otherwise H-covered Si(110), band of the symmetric Si-Cl stretch of Cl bonded to Si (mixed with the Si-Si stretch of Si bonded to three Cl and Si; one mode per cell) at the reacting site after the step SiHCl3(g) → SiCl3* + H* (at two bonded surface atoms (bare Si and bare Si)), 1.3 nm² cell | PBEsol (remark: the product may have lower forms) | harmonic normal-mode frequency: 518 cm⁻¹
α-cristobalite SiO2(101) with 4.9 single silanols per nm², band of the O-H stretch of weakly hydrogen-bonded OH bonded to Si (the higher in wavenumber of 2 such; one mode per cell) at the reacting site before the step Hf-O-H* + HfCl4 → Hf-O-HfCl3* + HCl (earlier: HfCl4 binds at O-H and loses Cl as HCl, then H2O replaces the grafted group's Cl with OH, releasing HCl (three times)), 1.6 nm² cell | r2SCAN+rVV10 (remark: such values missed their lab check in r2SCAN+rVV10) | harmonic normal-mode frequency: 3747 cm⁻¹ | ν̃_harm with H replaced by ²H: 2729 cm⁻¹